Within DFT-r2SCAN, Fr(H₂SeO₃)(HSeO₃) [P1, triclinic] is found to have a H 1s orbital occupancy per atom of 0.4, a DOS-weighted average of E − E_VBM over occupied H 1s states of -6.95 eV, a Se 4p orbital occupancy per atom of 2.2, a DOS-weighted average of E − E_VBM over occupied Se 4p states of -4.75 eV, an O 2p orbital occupancy per atom of 4.9 and a DOS-weighted average of E − E_VBM over occupied O 2p states of -2.86 eV.
LaMg₂Zn [F4̄3m, cubic] was studied in DFT-r2SCAN, where its La 5d orbital occupancy per atom equals 3.5, its occupied La 5d band centre relative to E_F equals -1.74 eV, its La 4f orbital occupancy per atom equals 0.1, its occupied La 4f band centre relative to E_F equals -0.85 eV, its Zn 3d orbital occupancy per atom equals 10 and its occupied Zn 3d band centre relative to E_F equals -7.25 eV.